Simulation summary

non-crystalline SiO2 carrying 4.1 OH per nm² of surface, Si atom (in C2H8NSi; bonded to 2 H and N, and to O of the surface) of the adsorbed product of the step O-SiH(NMe2)2* → O-SiH2(NMe2)* + MeN=CH2 (earlier: SiH(NMe2)3 binds at O-H and loses NMe2 as HNMe2), at a coverage of 0.69/nm² | r2SCAN ΔSCF on r2SCAN+rVV10 geometries (remark: not checked against measurements; one small patch, and a learned potential made the glass; the surface is metastable, as it has a lower form; the product may have lower forms) | core-level Si 2p3/2 binding-energy shift (relative to Si bonded to H and 3 N in gaseous SiH(NMe2)3): 1.47 eV | initial-state part of the Si 2p3/2 shift (relative to Si bonded to H and 3 N in gaseous SiH(NMe2)3): 1.72 eV | final-state (screening) part of the Si 2p3/2 shift (relative to Si bonded to H and 3 N in gaseous SiH(NMe2)3): -0.25 eV